DFT results

With r2SCAN+rVV10 with HSE06 band edges, we obtain for Ir(001)/spinel-type ZnGa2O4(001) a Schottky barrier Φn of 1.54 eV. Calculations on the interface between Sc3Si5 and Si(110), with Zr segregated at the interface with r2SCAN with HSE06 band edges (remark: this method failed its lab check) yield a Schottky barrier Φn of 0.59 eV and a Schottky barrier Φp of 0.53 eV. Calculations on the interface between ZrOs and Ga2AsP(001) with r2SCAN with HSE06 band edges (remark: this method failed its lab check) yield a Schottky barrier Φn of 0.91 eV and a Schottky barrier Φp of 0.90 eV. Calculations on HfSi2 on Si(001), with segregated Bi with r2SCAN with HSE06 band edges (remark: this method failed its lab check) yield a Schottky barrier Φn of 0.20 eV and a Schottky barrier Φp of 0.92 eV. With r2SCAN with HSE06 band edges, we obtain for the interface between Ti3SiC2 and Si(111) (remark: this method failed its lab check) a Schottky barrier Φn of 0.49 eV and a Schottky barrier Φp of 0.63 eV. Calculations on VCoSi on InGaAs2(110) with r2SCAN with HSE06 band edges (remark: this method failed its lab check) yield a Schottky barrier Φn of -0.14 eV and a Schottky barrier Φp of 0.66 eV. Calculations on the interface between Sc3CoC4 and Si(111) with r2SCAN with HSE06 band edges (remark: this method failed its lab check) yield a Schottky barrier Φn of 0.47 eV and a Schottky barrier Φp of 0.65 eV. With r2SCAN+rVV10 with HSE06 band edges, we obtain for a Fm-3m LaTe(100) contact to I-42m Cu2ZnGeS4(001) (remark: this method failed a lab check: a barrier's change between two metals on one substrate) a Schottky barrier Φn of 0.71 eV and a Schottky barrier Φp of 0.95 eV. With r2SCAN with HSE06 band edges, we obtain for Hf3Si2 on In2AsP(110) (remark: this method failed a lab check: a barrier's change between two contacts on one III–V crystal; this method failed a lab check: a barrier's change between two nitrides or other such compounds on Si or Ge) a Schottky barrier Φn of 0.00 eV and a Schottky barrier Φp of 0.75 eV. With r2SCAN+rVV10 with HSE06 band edges, we obtain for a Pbcn W2C(010) contact to Pnma GdGaO3(110) (remark: this method failed a lab check: a barrier's change between two metals on one substrate; 4f levels left out) a Schottky barrier Φn of 1.76 eV and a Schottky barrier Φp of 4.07 eV. Calculations on the interface between Zn and ZnTe(110) with r2SCAN with HSE06 band edges (remark: this method failed a lab check: a barrier's change between two contacts on one III–V crystal; this method failed a lab check: a barrier's change between two nitrides or other such compounds on Si or Ge) yield a Schottky barrier Φn of 1.11 eV and a Schottky barrier Φp of 0.85 eV. Calculations on a P63/mmc C(0001) contact to Ibam Ba2ZnBi2(110) with r2SCAN+rVV10 with HSE06 band edges (remark: this method failed a lab check: a barrier's change between two metals on one substrate) yield a Schottky barrier Φn of 0.53 eV and a Schottky barrier Φp of -0.49 eV. Calculations on 1L PtS2/PdTe2 with r2SCAN+rVV10 with HSE06 band edges (remark: this method failed a lab check: a barrier's change between two contacts, against spectra) yield a Schottky barrier Φn of 0.727 eV and a Schottky barrier Φp of 1.923 eV. Calculations on the interface between NiBi2 and ZnO(0001) with r2SCAN with HSE06 band edges (remark: this method failed its lab check) yield a Schottky barrier Φn of -0.69 eV and a Schottky barrier Φp of 3.19 eV. Calculations on 1L SnS2/Mo(111) with r2SCAN+rVV10 with HSE06 band edges (remark: the sheet didn't stay whole; this method failed a lab check: a barrier's change between two contacts, against spectra) yield a Schottky barrier Φn of 0.922 eV and a Schottky barrier Φp of 1.542 eV. Calculations on the interface between Ni2P and diamond(111) with r2SCAN with HSE06 band edges (remark: this method failed its lab check) yield a Schottky barrier Φn of 4.42 eV and a Schottky barrier Φp of 0.88 eV. Calculations on the interface between HfGa2 and 6H-SiC(0001) with r2SCAN with HSE06 band edges (remark: this method failed its lab check) yield a Schottky barrier Φn of 0.88 eV and a Schottky barrier Φp of 2.03 eV. With r2SCAN+rVV10 with HSE06 band edges, we obtain for an I41md TaP(001) contact to P42/mmc PtS(101) (remark: this method failed a lab check: a barrier's change between two metals on one substrate) a Schottky barrier Φn of 0.61 eV and a Schottky barrier Φp of 0.95 eV. Calculations on LaSi on Si(001), with segregated As with r2SCAN with HSE06 band edges (remark: this method failed its lab check) yield a Schottky barrier Φn of 0.29 eV and a Schottky barrier Φp of 0.83 eV. With r2SCAN+rVV10 with HSE06 band edges, we obtain for an Im-3m Fe(110) contact to Cmc21 Si2N2O(100) (remark: this method failed a lab check: a barrier's change between two metals on one substrate) a Schottky barrier Φn of 3.71 eV and a Schottky barrier Φp of 2.95 eV. With r2SCAN+rVV10 with HSE06 band edges, we obtain for 1L GeSe/TaN(110) (remark: the sheet didn't stay whole; this method failed a lab check: a barrier's change between two contacts, against spectra) a Schottky barrier Φn of 1.274 eV and a Schottky barrier Φp of 0.596 eV. With r2SCAN+rVV10 with HSE06 band edges, we obtain for Ir(111) on BeAl2O4(100) (olivine structure) a Schottky barrier Φn of 5.67 eV. With r2SCAN with HSE06 band edges, we obtain for the interface between Fe and ZnTe(110) (remark: this method failed a lab check: a barrier's change between two contacts on one III–V crystal; this method failed a lab check: a barrier's change between two nitrides or other such compounds on Si or Ge) a Schottky barrier Φn of 0.81 eV and a Schottky barrier Φp of 1.15 eV. Calculations on a Fd-3m YNi2(111) contact to P63/mmc AgCoO2(0001) with r2SCAN+rVV10 with HSE06 band edges (remark: this method failed a lab check: a barrier's change between two metals on one substrate) yield a Schottky barrier Φn of 0.56 eV and a Schottky barrier Φp of 2.24 eV. With r2SCAN with HSE06 band edges, we obtain for the interface between Pt and c-BN(110) (remark: this method failed its lab check) a Schottky barrier Φn of 3.08 eV and a Schottky barrier Φp of 2.70 eV. Calculations on 1L WSSe (S side down)/Ti3C2Cl2 with r2SCAN+rVV10 with HSE06 band edges (remark: this method failed a lab check: a barrier's change between two contacts, against spectra) yield a Schottky barrier Φn of 0.622 eV and a Schottky barrier Φp of 1.308 eV. With r2SCAN with HSE06 band edges, we obtain for the interface between α-FeSi2 and CdSe(0001) (remark: this method failed a lab check: a barrier's change between two contacts on one III–V crystal; this method failed a lab check: a barrier's change between two nitrides or other such compounds on Si or Ge) a Schottky barrier Φn of -0.28 eV and a Schottky barrier Φp of 1.70 eV. Calculations on TiAl on β-Ga2O3(001) with r2SCAN with HSE06 band edges (remark: this method failed its lab check) yield a Schottky barrier Φn of -0.11 eV and a Schottky barrier Φp of 4.30 eV. With r2SCAN+rVV10 with HSE06 band edges, we obtain for a Pm-3m ZrRu(110) contact to Cc Cu2GeSe3(010) (remark: this method failed a lab check: a barrier's change between two metals on one substrate) a Schottky barrier Φn of -0.14 eV and a Schottky barrier Φp of 0.62 eV. Calculations on a P4/nmm HfSiS(001) contact to F-43m GaP(100) with r2SCAN+rVV10 with HSE06 band edges (remark: this method failed a lab check: a barrier's change between two metals on one substrate) yield a Schottky barrier Φn of 2.05 eV and a Schottky barrier Φp of 0.16 eV. With r2SCAN+rVV10 with HSE06 band edges, we obtain for a Cmcm NbB(010) contact to F-43m AlAs(110) (remark: this method failed a lab check: a barrier's change between two metals on one substrate) a Schottky barrier Φn of 0.97 eV and a Schottky barrier Φp of 1.01 eV. With r2SCAN with hybrid band edges, we obtain for the a-Ga0.9Mg0.1O1.45/4H-SiC interface (remark: a learned potential made the glass; this method failed a lab check: barrier for electrons) a conduction-edge offset (insulator relative to the semiconductor) of -0.819 eV.